DFT results

r2SCAN with HSE06 band edges predicts that Si on Ga's site in CaGaO(BO3) (Ccc2) has a zero-phonon line energy E_ZPL for capture of a hole by the defect with charge 0 of 5.18 eV, a Franck–Condon relaxation energy on hole trapping by the 0 charge state of 2.21 eV, a mean energy of the phonons coupled to hole capture by a centre of charge 0 of 66 meV, a Huang–Rhys factor S (lower bound, hole capture, q = 0) of 33.6, a classical NMP hole-capture barrier (initial charge state 0) of 0.99 eV and a peak emission energy E_em for hole capture at charge 0 (if radiative) of 2.97 eV.
r2SCAN with HSE06 band edges gives Tm on Al's site in θ-Al2O3 (C2/m) (site 4i at 0.34 0 0.18, in the growth that favours it most) a defect formation energy with E_F halfway between the VBM and CBM of 1.84 eV.
r²SCAN predicts that the (100) surface of MnGaAl (P4₂/mmc) (outermost layer Mn₂GaAl, subsurface GaAl) has an electron work function of 4.46 eV.
HSE predicts that Li on Zn's site next to S on O's site in wurtzite ZnO (P63mc) (remark: Li_Zn–S_O(+3) has rearranged away from the named sites; Li_Zn–S_O(+3) may not be converged) has a (3+/1+) defect level above the top of the valence band of 0.58 eV and a (3+/1+) defect level below the bottom of the conduction band of 1.95 eV.